When Ge on As's site in CaAs [P-62m] (site 4h at 1/3 2/3 0.22) is calculated with r²SCAN+rVV10 with HSE06 band edges (remark: further charges may be stable), the unpaired electrons (charge +1) is 2 and the unpaired electrons (charge 0) is 1. When the (0001) surface of Bi4SnTe7 [P-3m1] (ending in Te over Bi, Te and Sn, from the bulk band edges) is calculated with r²SCAN+rVV10, the electron affinity is 4.41 eV. We ran r²SCAN+rVV10 with HSE06 band edges on a substitutional Si impurity at the P site in triclinic K₃AlP₂ [P1̄, #2] (Wyckoff site 2i, x = 0.5, y = 0.83, z = 0.32) (remark: further charges may be stable) and found that its transition level above valence band (0/-1) is 0.81 eV and its transition level below conduction band (0/-1) is 0.60 eV. When an Au interstitial in triclinic AuPS₄ [P1̄, #2] (growth conditions giving the lowest defect formation energy) is calculated with r²SCAN+rVV10 with HSE06 band edges (remark: further charges may be stable), the formation energy with Fermi level at valence band top (charge +1) is -0.33 eV. We ran r²SCAN with HSE06 band edges on Li on Mg's site in CaMgGe2O6 [C2/c] and found that its unpaired electrons (charge +3) is 0.00, its unpaired electrons (charge +2) is 1, its unpaired electrons (charge +1) is 0.00, its unpaired electrons (charge 0) is 1 and its unpaired electrons (charge -1) is 0.00. When tetragonal CeB₂C₂ [P4/mbm, #127] is calculated with r2SCAN, the net moment is 0.00 μB/atom. We ran r2SCAN on Ir in dilute solid solution in L10 CoPt (remark: it replaces Pt) and found that its heat of solution at saturation is 0.33 eV, its change of volume is -0.7 Å³ per solute atom and its solute moment is 0.8 μB. When the monoclinic LaPt₂Ge₂(001) surface [P2₁/c, #14] (Pt termination above LaPtGe) is calculated with r2SCAN, the tensile surface stress averaged over directions is 2.4 N/m. When the rhombohedral ScAl₃(011̄2) surface [R3̄m, #166] (2 Al termination above ScAl and, on the other side, Al termination above Sc) is calculated with r2SCAN, the mean surface energy is 1.33 J/m² and the mean tensile surface stress averaged over directions is 1.8 N/m. When the Li vacancy in rhombohedral LiAsF₆ [R3̄, #148] is calculated with r²SCAN with HSE06 band edges (remark: further charges may be stable), the zero phonon line (electron capture at charge 0) is 5.44 eV, the relaxation energy (electron capture at charge 0) is 2.43 eV, the mean phonon energy (electron capture at charge 0) is 50 meV, the lower bound on the Huang Rhys factor (electron capture at charge 0) is 48.5, the classical barrier to nonradiative capture (electron capture at charge 0) is 0.94 eV and the emission peak if radiative (electron capture at charge 0) is 3.02 eV. We ran r2SCAN on the orthorhombic BaAg₃Al₂(100) surface [Cmcm, #63] (BaAg termination above AgAl) and found that its work function is 2.86 eV. When Mn interstitial migration in β-Ga₂O₃ (+2 charge state, unpaired electrons: 5) is calculated with HSE06 (remark: this method missed its lab check), the migration barrier (along [0 1 0]) is 0.70 eV. When a substitutional Al impurity at the Ge site in orthorhombic BaGe₂ [Pnma, #62] (4c lattice site at (0.42, 0.25, 0.59) in reduced coordinates) is calculated with r²SCAN with HSE06 band edges, the transition level above valence band (0/-1) is 0.22 eV and the transition level below conduction band (0/-1) is 0.78 eV. We ran r2SCAN on a neutral Si vacancy in Si2BAs [I-42d] (Si-rich) and found that its defect formation energy is 3.16 eV. When the O-vacancy pair (O_C–V_C) in cubic C [Fd3̄m, #227] is calculated with r2SCAN, the binding energy (positive if they attract) (O_C(+1) + v_C(+1) → O_C–v_C(+2)) is 4.25 eV, the binding energy (positive if they attract) (O_C(+1) + v_C(0) → O_C–v_C(+1)) is 4.68 eV, the binding energy (positive if they attract) (O_C(0) + v_C(0) → O_C–v_C(0)) is 4.92 eV, the binding energy (positive if they attract) (O_C(0) + v_C(-1) → O_C–v_C(-1)) is 4.37 eV and the binding energy (positive if they attract) (O_C(-1) + v_C(-1) → O_C–v_C(-2)) is 3.58 eV. We ran r²SCAN+U on the orthorhombic Ba₂CrO₄(101) surface [Pnma, #62] (2 O termination above Ba) and found that its filled surface states above valence top is 0.63 eV, its empty surface states below conduction bottom is 0.37 eV and its tensile surface stress averaged over directions is 0.2 N/m.